Calculated properties

Formula	System	Functional	Remark	Stable charge state q for any E<sub>F</sub> in the a-InGaZn<sub>4</sub>O<sub>7</sub> gap [e]
defect complex of an oxygen vacancy and an added hydrogen atom near the a-HfO<sub>2</sub>/a-InGaZn<sub>4</sub>O<sub>7</sub> heterointerface	1.8 Å into the amorphous HfO2 from interface 1	hybrid DFT (HSE06)	one site in one model; shallow levels aren't counted; the passivant doesn't stay bonded at the defect	3